Crystal	Space group	Theory	E_form [eV per atom]
Ti9Ge5Si2	I-42m	DFT-PBEsol	-0.73
Bi₂PbAl₉Sb₇Te	R3m	DFT-r2SCAN	-0.22
Sr₃BaCs₄As₄O₁₂	P3	DFT-r2SCAN	-2.20
Li₅Tl₂ intermetallic	R3̄m	DFT-r2SCAN	-0.27
Mg2Cd2Te3Se	C2	r2SCAN+rVV10	-0.84
AlZnRb₂As₂I	I4̄m2	r2SCANh	-0.94
Na₂ZnSnSe₄ (sodium zinc tin selenide)	I4̄2m	DFT-r2SCAN	-0.88
Cs₂Sb (cesium antimonide)	Pnma	r2SCAN+rVV10	-0.62
C₆H₈BN₃	Cc	r2SCAN+D4	-0.02
CsBa5Ta3Nb3O18	Pmm2	DFT-r2SCAN	-3.07
YTaIr₂Sb₂ (yttrium tantalum iridium antimonide)	Pmn2₁	DFT-r2SCAN	-0.87
half-Heusler IrTiSb	-	optB86b-vdW	-0.76